DFT results

1. gas-phase proton-transfer reaction WO(NH₂)₃Cl + NH₃ → WO(NH₂)₄ + HCl: ωB97X-D3(BJ) W-N distance (new bond in the first product) 1.98 Å, W-N Mayer bond order (new bond in the first product) 1.19, Hirshfeld charge on the W in the first product 0.76 e, H-Cl distance (new bond in the second product) 1.28 Å, H-Cl Mayer bond order (new bond in the second product) 0.99